Simulation summary

crystal  space group  system  theory  remark  result
Ir  #225  Mn_Ir-H_i pair, 108-site supercell, pair separation 3.28 Å, 3 common host neighbors, H coordinated by 6 Ir  PBEsol on rescaled r2SCAN geometries  not checked against measurements  binding energy of the complex (positive if association is favoured) 0.027 eV
(0001)-oriented α-Al<sub>2</sub>O<sub>3</sub> with a hydroxylated surface (15.3 bridging OH sites/nm²)  -  band of the antisymmetric Si-C stretch of CH3 bonded to Si (mixed with the Al-O stretch of OH bonded to two Al; rock of CH3 bonded to Si; 2 modes per cell) at the reacting site after the step O-H* + SiMe3(NMe2) → O-SiMe3* + HNMe2, 1.4 nm² supercell  DFT-PBEsol  not checked against measurements; the product may have lower forms  surface-normal component of the infrared intensity per cell 2.1 km/mol
α-cristobalite SiO<sub>2</sub>(101) surface with 4.9 single silanol groups per nm²  -  band of the antisymmetric N-C stretch of CH3 bonded to N (2 modes per cell) at the reacting site after the step Al-O-H* + Hf(NMe2)4 → Al-O-Hf(NMe2)3* + HNMe2 (earlier: AlMe3 monomer binds at O-H and loses Me as CH4, then H2O replaces the grafted group's Me with OH, releasing CH4 (twice)), 1.6 nm² supercell  r2SCAN+rVV10  not checked against measurements; the product may have lower forms  surface-normal component of the infrared intensity per cell 13 km/mol
Br transfer from adsorbed SiBrI<sub>3</sub> to the Si/Ti-terminated C54-TiSi<sub>2</sub>(131) surface (unit cell with a < b < c) to give SiI<sub>3</sub>* and Br*  -  -  harmonic transition-state theory on rev-vdW-DF2  this method missed its lab check on barriers; it probably has a faster way to split; only an estimate, as no saddle converged; a reactant or product has no intact minimum  log10 k<sub>b</sub> (s⁻¹ per site, unit coverages) at 300 °C 0.3